Relaxed structures from a DFT study of an O vacancy in a stack of monoclinic HfO2(001) between Ti3AlC(001) electrodes

They can include metastable forms and reference structures, such as a clean host or a free molecule. Learned potentials proposed many of the starting structures, and made any amorphous part.

A periodic cell (Al24C16Hf60O119Ti56, net moment 0.3 μB), relaxed in r2SCAN:
275
Lattice="11.465 0 0 0.1213 11.555 0 -0.1703 -0.0264 27.0617" pbc="T T T"
Al 5.264 0.04 0.014
Al 11.004 0.035 0.043
Ti 5.618 3.123 0
Ti 2.591 6.081 0.041
Al 8.373 8.846 0.017
Al 8.287 3.1 0.22
Al 5.434 5.798 0.212
Al 2.542 8.815 0.177
Ti 1.067 1.585 1.828
Ti 6.871 10.226 1.837
Ti 3.902 1.583 1.859
Ti 1.109 4.429 1.88
Ti 9.718 7.322 1.931
C 2.456 0.126 1.962
C 8.204 0.114 2.026
Ti 6.749 1.528 2.014
Ti 9.667 1.548 2.049
C 11.105 3.003 2.047
Ti 3.923 4.412 2.033
Ti 6.9 7.372 1.988
C 5.427 8.771 1.994
C 11.166 8.778 2.018
Ti 4.038 10.248 2.013
Ti 9.716 10.203 1.972
C 5.372 3.003 2.092
Ti 9.735 4.49 2.128
C 2.535 5.886 2.108
C 8.277 5.892 2.08
Ti 1.067 7.282 2.051
Ti 4 7.312 2.132
Ti 1.128 10.237 2.072
Ti 6.826 4.457 2.23
Ti 8.12 0.032 4.106
Al 5.334 0.11 4.117
Al 11.068 0.132 4.087
Ti 2.526 0.225 4.069
Al 2.505 2.997 4.131
Ti 11.221 3.045 4.144
Ti 11.079 8.701 4.115
Al 2.57 8.771 4.112
Al 8.294 8.777 4.123
Ti 5.528 8.857 4.103
Ti 5.281 2.91 4.179
Al 8.25 2.982 4.162
Ti 2.457 5.779 4.182
Al 5.403 5.895 4.179
Al 11.138 5.885 4.175
Ti 8.334 5.984 4.213
Ti 1.131 10.229 6.046
Ti 9.666 1.534 6.142
C 2.471 0.113 6.165
C 8.208 0.102 6.191
C 11.099 2.996 6.244
Ti 6.839 4.43 6.201
Ti 3.986 7.336 6.162
C 5.434 8.779 6.184
C 11.158 8.774 6.221
Ti 9.707 10.182 6.181
Ti 4.061 10.273 6.204
Ti 6.733 1.478 6.294
Ti 1.096 1.595 6.277
C 5.388 2.985 6.278
Ti 3.923 4.411 6.284
Ti 9.732 4.485 6.271
C 2.538 5.893 6.289
Ti 1.065 7.289 6.284
Ti 6.897 7.372 6.303
Ti 3.918 1.549 6.388
Ti 1.1 4.43 6.45
C 8.264 5.895 6.379
Ti 9.7 7.352 6.415
Ti 6.884 10.209 6.38
Al 2.563 8.881 8.029
Al 11.034 0.038 8.079
Al 8.277 2.927 8.074
Al 5.4 5.864 8.126
Ti 8.28 0.181 8.306
Al 2.582 3.06 8.297
Al 11.094 5.863 8.265
Ti 5.375 8.608 8.268
Ti 11.314 8.962 8.347
Ti 2.384 11.546 8.272
Al 5.295 0.066 8.352
Ti 11.097 2.753 8.379
Ti 5.339 3.194 8.358
Ti 2.649 6.156 8.436
Al 8.406 8.932 8.434
Ti 8.28 5.53 8.542
O 3.566 3.206 9.917
O 2.45 0.718 10.02
O 10.306 5.847 9.955
O 5.737 8.271 10.141
O 8.015 0.897 10.177
O 0.231 2.37 10.34
O 11.279 8.603 10.272
O 5.254 11.475 10.298
O 7.571 4.811 10.52
O 2.556 6.726 10.458
Hf 6.402 6.424 10.887
Hf 1.808 8.533 10.876
Hf 4.032 1.549 11.021
Hf 10.927 4.118 10.963
Hf 7.756 2.819 11.108
Hf 8.83 10.897 11.11
Hf 0.831 0.639 11.246
Hf 3.187 4.936 11.211
Hf 10.125 7.364 11.348
Hf 5.419 9.773 11.383
O 5.808 2.499 11.499
O 8.11 7.235 11.647
O 10.384 0.106 11.736
O 1.213 4.684 11.704
O 3.478 9.401 11.684
O 5.079 5.368 12.088
O 9.604 3.089 12.156
O 7.329 10.041 12.246
O 2.723 0.762 12.44
O 0.545 7.605 12.409
O 1.228 10.172 12.475
O 3.525 3.165 12.551
O 10.384 5.585 12.582
O 8.095 0.906 12.673
O 5.829 7.849 12.651
O 9.693 8.783 12.876
O 0.466 1.662 13.05
O 7.373 3.842 13.057
O 2.856 6.056 13.131
O 5.087 10.838 13.171
Hf 5.404 3.541 13.443
Hf 9.951 1.229 13.53
Hf 0.857 5.828 13.549
Hf 7.703 8.189 13.496
Hf 3.063 10.457 13.53
Hf 9.069 4.544 13.886
Hf 4.523 6.846 13.921
Hf 11.461 9.171 13.89
Hf 6.883 11.503 13.945
Hf 2.222 2.222 13.979
O 5.798 1.731 14.259
O 1.28 4.003 14.331
O 8.219 6.39 14.283
O 3.565 8.622 14.293
O 10.566 11 14.339
O 5.447 5.152 14.83
O 9.987 2.877 14.85
O 0.901 7.465 14.944
O 7.78 9.801 14.875
O 3.091 0.509 14.975
O 8.47 0.792 15.23
O 3.885 3.109 15.174
O 10.807 5.418 15.179
O 6.254 7.735 15.204
O 1.642 10.03 15.166
O 8.055 4.255 15.717
O 10.329 8.807 15.656
O 1.132 1.902 15.782
O 3.559 6.569 15.815
O 5.896 11.212 15.811
Hf 4.773 1.422 16.14
Hf 0.22 3.735 16.138
Hf 7.138 6.059 16.133
Hf 9.48 10.65 16.134
Hf 2.565 8.34 16.154
Hf 8.529 2.449 16.54
Hf 1.625 0.097 16.59
Hf 3.966 4.724 16.551
Hf 10.875 7.046 16.551
Hf 6.305 9.364 16.561
O 6.519 2.158 16.905
O 1.958 4.468 16.908
O 4.297 9.107 16.908
O 8.865 6.711 16.97
O 11.207 11.296 16.955
O 10.407 2.716 17.48
O 5.863 5.029 17.507
O 1.301 7.318 17.542
O 8.203 9.642 17.52
O 3.534 0.39 17.554
O 8.824 0.561 17.845
O 4.245 2.85 17.775
O 11.161 5.184 17.806
O 6.604 7.489 17.81
O 2.04 9.779 17.833
O 8.147 3.515 18.348
O 10.499 8.131 18.347
O 1.264 1.091 18.418
O 3.611 5.681 18.447
O 5.938 10.332 18.428
Hf 6.148 3.157 18.735
Hf 10.707 0.813 18.766
Hf 1.596 5.444 18.769
Hf 8.496 7.789 18.781
Hf 3.934 10.071 18.789
Hf 3.002 1.808 19.186
Hf 9.866 4.181 19.165
Hf 5.341 6.471 19.194
Hf 0.757 8.748 19.209
Hf 7.673 11.084 19.181
O 6.653 1.352 19.546
O 1.983 3.57 19.504
O 4.337 8.231 19.543
O 11.332 10.588 19.624
O 9.054 6.038 19.677
O 10.698 2.457 20.052
O 1.666 7.071 20.138
O 3.897 0.133 20.153
O 6.27 4.78 20.164
O 8.586 9.434 20.16
O 4.686 2.738 20.346
O 7.022 7.365 20.413
O 0.127 5.01 20.45
O 2.451 9.642 20.538
O 8.78 3.854 20.953
O 11.129 8.395 20.997
O 6.634 10.805 21.012
O 1.962 1.482 21.082
O 4.364 6.179 21.066
Hf 5.528 1.013 21.341
Hf 1.011 3.306 21.35
Hf 7.918 5.659 21.442
Hf 3.393 7.944 21.441
Hf 10.28 10.298 21.401
Hf 9.245 2.03 21.693
Hf 4.856 4.327 21.797
Hf 0.223 6.638 21.823
Hf 7.096 8.999 21.834
Hf 2.466 11.222 21.928
O 2.799 3.957 22.109
O 7.279 1.638 22.212
O 5.083 8.737 22.212
O 0.51 10.899 22.382
O 11.126 2.291 22.512
O 9.724 5.955 22.514
O 2.096 6.862 22.673
O 4.237 0.035 22.788
O 6.681 4.635 22.837
O 9.051 9.218 22.768
O 9.538 0.224 22.888
O 5.025 2.456 22.89
O 7.417 7.194 22.968
O 0.543 4.722 23.13
O 2.834 9.344 23.292
O 8.864 3.125 23.575
O 11.314 7.758 23.608
O 4.428 5.311 23.665
O 6.767 10.08 23.677
O 1.935 0.717 23.874
Hf 2.481 4.882 23.93
Hf -0.072 0.844 23.951
Hf 6.977 2.54 24.074
Hf 9.302 7.382 24.054
Hf 4.789 9.79 24.115
Hf 3.772 1.59 24.329
Hf 10.316 4.272 24.275
Hf 6.125 6.183 24.435
Hf 8.636 10.67 24.365
Hf 1.602 8.148 24.502
O 5.323 7.984 24.874
O 7.616 0.816 24.952
O 2.65 3.21 25.021
O 8.147 5.998 25.029
O 11.149 2.587 25.056
O 2.239 6.399 25.177
O 5.355 2.384 25.304
O 10.537 11.263 25.294
O 9.037 8.866 25.415
O 4.298 11.458 25.416
Al 10.881 5.814 26.946
Ti 5.162 8.497 26.913
Ti 2.516 11.438 26.928
Ti 7.908 0.372 26.984
Al 2.405 3.039 26.95
Ti 10.871 3.02 26.96
Ti 7.984 5.694 26.986
Ti 11.028 8.719 26.977

A periodic cell (Al24C16Hf60O119Ti56, net moment 0.4 μB), relaxed in r2SCAN:
275
Lattice="11.465 0 0 0.1213 11.555 0 -0.1703 -0.0264 27.0617" pbc="T T T"
Al 5.269 0.037 0.011
Al 11.005 0.033 0.038
Ti 2.596 6.077 0.037
Al 8.38 8.843 0.015
Al 8.291 3.096 0.22
Al 5.442 5.796 0.208
Al 2.547 8.814 0.173
Ti 1.073 1.583 1.822
Ti 6.876 10.223 1.833
Ti 3.907 1.582 1.854
Ti 1.114 4.427 1.879
Ti 9.724 7.32 1.931
C 2.462 0.125 1.957
C 8.208 0.112 2.024
Ti 6.754 1.527 2.01
Ti 9.673 1.544 2.045
C 11.11 3 2.043
Ti 3.928 4.411 2.028
Ti 1.074 7.282 2.05
Ti 6.907 7.37 1.984
C 5.433 8.769 1.99
C 11.171 8.777 2.015
Ti 4.042 10.246 2.009
Ti 9.721 10.201 1.97
C 5.377 3.002 2.088
Ti 9.739 4.486 2.127
C 2.54 5.884 2.105
C 8.283 5.89 2.075
Ti 4.007 7.309 2.126
Ti 1.132 10.237 2.067
Ti 6.831 4.456 2.226
Ti 8.125 0.03 4.102
Al 5.338 0.108 4.112
Al 11.073 0.13 4.084
Ti 2.529 0.223 4.065
Al 2.509 2.994 4.128
Ti 11.227 3.042 4.141
Ti 11.084 8.7 4.113
Al 2.575 8.769 4.108
Al 8.299 8.774 4.12
Ti 5.532 8.853 4.099
Ti 5.285 2.91 4.174
Al 8.255 2.979 4.158
Ti 2.463 5.777 4.179
Al 5.407 5.893 4.175
Al 11.143 5.883 4.172
Ti 8.338 5.981 4.21
Ti 1.135 10.227 6.043
Ti 9.671 1.531 6.14
C 2.475 0.111 6.162
C 8.212 0.1 6.187
C 11.103 2.994 6.24
Ti 6.843 4.428 6.197
Ti 3.99 7.334 6.161
C 5.438 8.777 6.18
C 11.162 8.772 6.22
Ti 9.713 10.181 6.177
Ti 4.065 10.271 6.2
Ti 6.736 1.476 6.287
Ti 1.1 1.593 6.275
C 5.392 2.983 6.272
Ti 3.928 4.41 6.281
Ti 9.736 4.482 6.268
C 2.542 5.892 6.287
Ti 1.069 7.287 6.282
Ti 6.9 7.368 6.299
Ti 3.921 1.547 6.383
Ti 1.105 4.428 6.446
C 8.268 5.893 6.378
Ti 9.704 7.349 6.414
Ti 6.888 10.206 6.371
Al 2.567 8.879 8.025
Al 11.039 0.036 8.078
Al 8.278 2.92 8.069
Al 5.404 5.861 8.126
Al 5.301 0.065 8.346
Ti 8.284 0.175 8.299
Al 2.588 3.061 8.294
Al 11.099 5.861 8.263
Ti 5.379 8.609 8.263
Ti 11.318 8.961 8.345
Ti 2.389 11.543 8.269
Ti 11.102 2.752 8.375
Ti 5.346 3.187 8.351
Ti 2.652 6.153 8.434
Al 8.408 8.934 8.422
Ti 8.281 5.517 8.542
O 3.57 3.205 9.914
O 2.461 0.712 10.018
O 10.323 5.848 9.957
O 5.743 8.273 10.137
O 8.028 0.913 10.166
O 0.24 2.37 10.336
O 11.283 8.604 10.271
O 5.266 11.479 10.294
O 7.586 4.823 10.523
O 2.564 6.729 10.455
Hf 6.409 6.43 10.885
Hf 1.815 8.536 10.873
Hf 4.04 1.55 11.019
Hf 10.94 4.118 10.961
Hf 7.763 2.831 11.103
Hf 8.835 10.913 11.102
Hf 0.84 0.639 11.242
Hf 3.198 4.938 11.205
Hf 10.136 7.362 11.35
Hf 5.429 9.775 11.379
O 5.817 2.505 11.493
O 8.12 7.248 11.638
O 10.392 0.106 11.734
O 1.225 4.686 11.703
O 3.487 9.406 11.68
O 5.089 5.373 12.086
O 9.612 3.093 12.153
O 7.341 10.046 12.241
O 2.731 0.765 12.438
O 0.558 7.607 12.407
O 3.535 3.168 12.548
O 1.237 10.175 12.473
O 10.396 5.587 12.581
O 5.839 7.853 12.647
O 8.104 0.909 12.667
O 9.704 8.775 12.884
O 0.475 1.664 13.046
O 7.381 3.846 13.055
O 2.867 6.058 13.13
O 5.096 10.841 13.167
Hf 5.412 3.545 13.44
Hf 9.96 1.232 13.527
Hf 0.869 5.83 13.547
Hf 7.714 8.193 13.493
Hf 3.072 10.46 13.527
Hf 9.078 4.546 13.883
Hf 4.533 6.849 13.918
Hf 11.471 9.174 13.889
Hf 6.892 11.507 13.942
Hf 2.231 2.225 13.976
O 5.806 1.734 14.255
O 1.289 4.005 14.329
O 8.225 6.392 14.277
O 3.575 8.625 14.29
O 10.576 11.003 14.337
O 9.996 2.88 14.847
O 5.456 5.155 14.828
O 0.911 7.468 14.942
O 7.789 9.804 14.871
O 3.1 0.512 14.973
O 8.478 0.796 15.226
O 3.894 3.112 15.171
O 10.816 5.421 15.177
O 6.263 7.738 15.201
O 1.652 10.034 15.165
O 8.065 4.259 15.714
O 10.342 8.812 15.657
O 1.141 1.905 15.779
O 3.568 6.573 15.812
O 5.905 11.216 15.807
Hf 4.781 1.425 16.137
Hf 0.229 3.738 16.136
Hf 7.147 6.062 16.13
Hf 9.49 10.654 16.132
Hf 2.575 8.343 16.152
Hf 8.538 2.451 16.537
Hf 3.975 4.727 16.549
Hf 10.884 7.049 16.549
Hf 1.634 0.1 16.588
Hf 6.315 9.367 16.558
O 6.527 2.162 16.902
O 1.966 4.472 16.905
O 4.306 9.111 16.905
O 8.874 6.716 16.966
O 11.216 11.301 16.953
O 10.416 2.72 17.476
O 5.872 5.033 17.504
O 1.31 7.321 17.54
O 8.212 9.646 17.517
O 3.543 0.394 17.552
O 8.832 0.565 17.842
O 4.253 2.854 17.773
O 11.169 5.188 17.804
O 6.613 7.493 17.808
O 2.049 9.783 17.831
O 8.155 3.517 18.345
O 10.508 8.133 18.346
O 1.273 1.095 18.415
O 3.62 5.685 18.444
O 5.946 10.335 18.425
Hf 6.157 3.16 18.733
Hf 10.715 0.817 18.764
Hf 1.604 5.447 18.767
Hf 8.505 7.793 18.779
Hf 3.943 10.075 18.787
Hf 3.01 1.812 19.184
Hf 9.874 4.185 19.162
Hf 5.349 6.474 19.192
Hf 0.765 8.752 19.207
Hf 7.682 11.087 19.179
O 6.66 1.355 19.544
O 1.991 3.574 19.502
O 4.345 8.234 19.541
O 11.34 10.592 19.621
O 9.061 6.041 19.673
O 10.706 2.462 20.049
O 1.674 7.075 20.136
O 3.904 0.136 20.151
O 6.278 4.784 20.161
O 8.594 9.438 20.157
O 4.694 2.742 20.344
O 0.135 5.014 20.448
O 7.03 7.369 20.412
O 2.459 9.646 20.537
O 8.788 3.857 20.949
O 11.138 8.4 20.994
O 6.642 10.808 21.009
O 1.971 1.486 21.079
O 4.372 6.182 21.063
Hf 5.536 1.017 21.34
Hf 1.017 3.309 21.348
Hf 7.927 5.662 21.439
Hf 3.402 7.947 21.438
Hf 10.289 10.305 21.4
Hf 9.255 2.034 21.692
Hf 4.862 4.33 21.795
Hf 0.23 6.642 21.819
Hf 7.105 9.003 21.834
Hf 2.473 11.227 21.925
O 2.805 3.959 22.109
O 7.287 1.639 22.209
O 5.091 8.739 22.209
O 0.519 10.905 22.38
O 11.136 2.289 22.506
O 9.732 5.963 22.506
O 2.104 6.864 22.67
O 4.245 0.039 22.787
O 6.688 4.639 22.832
O 9.06 9.223 22.765
O 9.547 0.229 22.888
O 5.034 2.46 22.887
O 7.425 7.197 22.969
O 0.545 4.726 23.132
O 2.843 9.346 23.29
O 8.87 3.132 23.57
O 11.323 7.766 23.604
O 4.436 5.314 23.665
O 6.776 10.083 23.675
O 1.941 0.721 23.871
Hf 2.485 4.886 23.927
Hf -0.063 0.853 23.953
Hf 6.985 2.54 24.07
Hf 9.312 7.385 24.051
Hf 4.798 9.79 24.115
Hf 3.779 1.592 24.326
Hf 10.31 4.292 24.279
Hf 6.137 6.18 24.43
Hf 8.646 10.673 24.364
Hf 1.61 8.151 24.497
O 5.334 7.982 24.871
O 7.625 0.817 24.95
O 2.657 3.212 25.018
O 8.172 5.977 25.015
O 11.144 2.6 25.051
O 2.249 6.404 25.174
O 5.364 2.38 25.3
O 10.55 11.257 25.29
O 9.038 8.865 25.412
O 4.296 11.458 25.414
Al 2.411 3.037 26.945
Ti 5.171 8.495 26.906
Ti 2.526 11.436 26.923
Ti 7.913 0.371 26.982
Ti 10.875 3.022 26.956
Ti 7.994 5.687 26.978
Al 10.891 5.816 26.95
Ti 11.036 8.715 26.977
Ti 5.454 3.095 27.058

A periodic cell (Al24C16Hf60O119Ti56, net moment 3.4 μB), relaxed in HSE06:
275
Lattice="11.465 0 0 0.1213 11.555 0 -0.1703 -0.0264 27.0617" pbc="T T T"
Al 10.984 0.021 0.05
Al 5.248 0.052 0.028
Ti 5.616 3.13 0.005
Al 8.387 8.833 0.03
Ti 2.58 6.079 0.058
Al 8.274 3.11 0.228
Al 5.411 5.799 0.233
Al 2.53 8.81 0.194
Ti 1.055 1.581 1.831
Ti 6.86 10.224 1.816
Ti 3.886 1.58 1.857
Ti 1.095 4.422 1.883
Ti 9.709 7.319 1.941
C 2.443 0.125 1.984
C 8.193 0.112 2.033
Ti 6.734 1.521 2.006
Ti 9.65 1.546 2.043
Ti 3.906 4.409 2.039
Ti 6.891 7.378 1.991
C 5.413 8.773 2.009
C 11.151 8.78 2.05
Ti 9.701 10.203 1.981
Ti 4.033 10.257 2.011
C 5.361 3.002 2.077
C 11.092 2.995 2.053
Ti 9.723 4.486 2.123
C 2.521 5.884 2.105
C 8.264 5.892 2.095
Ti 1.051 7.279 2.058
Ti 3.982 7.314 2.135
Ti 1.121 10.237 2.078
Ti 6.81 4.459 2.23
Ti 8.1 0.023 4.097
Al 5.322 0.106 4.108
Al 11.056 0.132 4.088
Ti 2.522 0.226 4.072
Ti 5.248 2.901 4.146
Al 2.485 2.99 4.121
Al 8.241 2.978 4.148
Ti 11.214 3.053 4.139
Ti 11.059 8.694 4.129
Al 2.559 8.767 4.112
Al 8.276 8.775 4.123
Ti 5.524 8.863 4.102
Ti 2.424 5.765 4.167
Al 5.387 5.9 4.164
Al 11.12 5.881 4.172
Ti 8.332 5.991 4.213
Ti 1.121 10.219 6.038
Ti 9.657 1.529 6.138
Ti 3.976 7.33 6.147
C 2.458 0.109 6.158
C 8.195 0.1 6.175
C 5.375 2.982 6.21
C 11.083 2.996 6.224
Ti 6.821 4.426 6.162
C 5.418 8.775 6.173
C 11.139 8.766 6.226
Ti 9.699 10.185 6.167
Ti 4.051 10.27 6.191
Ti 6.714 1.474 6.258
Ti 1.087 1.599 6.268
Ti 3.899 4.401 6.253
Ti 9.722 4.487 6.281
C 2.526 5.888 6.263
Ti 1.048 7.28 6.275
Ti 6.871 7.36 6.299
Ti 3.905 1.547 6.372
C 8.244 5.892 6.358
Ti 9.682 7.343 6.434
Ti 6.867 10.207 6.35
Ti 1.085 4.429 6.458
Al 8.245 2.902 8.035
Al 2.551 8.882 8.002
Al 11.035 0.03 8.055
Al 5.37 5.833 8.125
Ti 5.361 8.592 8.242
Ti 2.257 -0.008 8.255
Al 5.299 0.074 8.336
Ti 8.278 0.165 8.272
Al 2.596 3.067 8.276
Ti 5.367 3.096 8.296
Al 11.081 5.865 8.257
Ti 11.315 8.958 8.335
Ti 11.094 2.752 8.354
Ti 2.618 6.15 8.409
Al 8.382 8.947 8.385
Ti 8.221 5.496 8.511
O 3.528 3.236 9.925
O 2.461 0.709 9.998
O 10.415 5.842 9.988
O 8.067 0.967 10.137
O 5.758 8.288 10.107
O 0.223 2.355 10.305
O 11.274 8.596 10.262
O 5.275 11.452 10.292
O 2.539 6.716 10.428
O 7.608 4.853 10.517
Hf 6.418 6.445 10.872
Hf 1.812 8.531 10.868
Hf 4.073 1.571 10.962
Hf 10.969 4.104 10.966
Hf 7.737 2.87 11.083
Hf 8.827 10.97 11.094
Hf 0.857 0.635 11.23
Hf 3.215 4.952 11.21
Hf 10.159 7.346 11.358
Hf 5.441 9.766 11.38
O 5.827 2.475 11.574
O 8.141 7.275 11.617
O 10.406 0.098 11.734
O 1.245 4.669 11.719
O 3.497 9.385 11.678
O 9.603 3.099 12.134
O 5.104 5.381 12.081
O 7.362 10.047 12.237
O 2.752 0.77 12.414
O 0.574 7.606 12.405
O 1.255 10.169 12.467
O 3.551 3.182 12.551
O 10.421 5.572 12.591
O 5.86 7.849 12.634
O 8.126 0.887 12.665
O 9.728 8.734 12.918
O 0.489 1.673 13.024
O 7.388 3.865 13.046
O 2.884 6.067 13.117
O 5.114 10.83 13.166
Hf 5.423 3.534 13.449
Hf 9.979 1.231 13.519
Hf 7.738 8.195 13.486
Hf 3.091 10.465 13.514
Hf 0.889 5.828 13.55
Hf 9.085 4.545 13.881
Hf 4.55 6.855 13.918
Hf 0.022 9.176 13.897
Hf 6.903 11.505 13.948
Hf 2.249 2.227 13.961
O 5.834 1.734 14.285
O 1.312 4.008 14.339
O 8.234 6.389 14.275
O 3.592 8.63 14.295
O 10.589 11.004 14.339
O 10.004 2.88 14.841
O 5.461 5.162 14.834
O 0.92 7.472 14.943
O 7.8 9.804 14.873
O 3.11 0.519 14.963
O 8.497 0.794 15.224
O 3.913 3.107 15.174
O 10.839 5.418 15.183
O 6.28 7.737 15.197
O 1.675 10.035 15.161
O 8.074 4.255 15.71
O 10.368 8.82 15.671
O 1.15 1.901 15.762
O 3.571 6.569 15.801
O 5.913 11.208 15.805
Hf 4.797 1.421 16.14
Hf 0.245 3.732 16.133
Hf 7.157 6.057 16.125
Hf 2.589 8.341 16.147
Hf 9.503 10.653 16.132
Hf 8.546 2.449 16.54
Hf 1.642 0.104 16.584
Hf 3.984 4.727 16.552
Hf 10.894 7.047 16.554
Hf 6.324 9.363 16.562
O 6.541 2.153 16.919
O 1.978 4.465 16.917
O 4.318 9.101 16.917
O 8.884 6.716 16.968
O 11.228 11.309 16.956
O 10.422 2.721 17.478
O 5.879 5.034 17.508
O 1.317 7.324 17.543
O 8.219 9.647 17.52
O 3.546 0.395 17.553
O 8.848 0.56 17.841
O 4.272 2.851 17.778
O 11.186 5.183 17.809
O 6.628 7.489 17.807
O 2.064 9.78 17.832
O 8.168 3.517 18.345
O 1.283 1.105 18.407
O 3.63 5.694 18.436
O 10.519 8.124 18.352
O 5.956 10.342 18.421
Hf 6.172 3.16 18.737
Hf 10.729 0.821 18.762
Hf 1.617 5.451 18.767
Hf 8.517 7.79 18.778
Hf 3.956 10.076 18.786
Hf 3.019 1.816 19.188
Hf 9.884 4.187 19.168
Hf 5.359 6.476 19.197
Hf 0.775 8.754 19.21
Hf 7.69 11.091 19.184
O 2.007 3.58 19.514
O 6.678 1.358 19.561
O 4.36 8.238 19.553
O 11.344 10.589 19.619
O 9.067 6.038 19.679
O 10.714 2.463 20.06
O 1.678 7.077 20.144
O 3.905 0.141 20.156
O 6.28 4.785 20.168
O 8.597 9.437 20.161
O 4.711 2.735 20.353
O 7.043 7.365 20.412
O 0.147 5.015 20.453
O 2.473 9.642 20.54
O 8.797 3.858 20.954
O 11.149 8.402 20.999
O 6.648 10.805 21.007
O 1.969 1.486 21.074
O 4.375 6.178 21.059
Hf 5.55 1.017 21.349
Hf 1.029 3.311 21.348
Hf 7.933 5.662 21.445
Hf 3.41 7.943 21.438
Hf 10.292 10.298 21.395
Hf 9.251 2.035 21.699
Hf 4.869 4.328 21.805
Hf 0.229 6.644 21.83
Hf 7.112 9.003 21.84
Hf 2.484 11.231 21.922
O 2.818 3.951 22.122
O 7.293 1.642 22.232
O 5.096 8.738 22.223
O 0.525 10.906 22.369
O 11.127 2.323 22.537
O 9.735 5.972 22.522
O 2.105 6.872 22.683
O 4.249 0.041 22.79
O 6.687 4.656 22.844
O 9.063 9.231 22.774
O 9.559 0.227 22.887
O 5.044 2.459 22.906
O 7.436 7.196 22.964
O 0.573 4.728 23.119
O 2.85 9.343 23.304
O 8.872 3.129 23.581
O 11.327 7.762 23.62
O 4.436 5.33 23.657
O 6.782 10.088 23.671
O 1.949 0.721 23.851
Hf -0.057 0.824 23.937
Hf 2.502 4.891 23.933
Hf 6.987 2.543 24.1
Hf 9.31 7.378 24.078
Hf 4.808 9.798 24.113
Hf 3.777 1.59 24.347
Hf 10.381 4.199 24.266
Hf 6.125 6.208 24.442
Hf 8.657 10.677 24.373
Hf 1.613 8.143 24.502
O 5.32 8.003 24.898
O 7.63 0.812 24.97
O 2.659 3.219 25.02
O 11.169 2.538 25.086
O 8.092 6.107 25.1
O 2.235 6.396 25.198
O 5.362 2.375 25.32
O 10.569 11.24 25.28
O 9.009 8.88 25.409
O 4.304 11.447 25.412
Al 10.853 5.795 26.938
Ti 5.159 8.514 26.932
Ti 2.502 11.455 26.943
Ti 7.891 0.377 27.001
Al 2.396 3.033 26.961
Ti 10.871 3.008 26.975
Ti 7.94 5.703 27.021
Ti 11.057 8.711 27.03
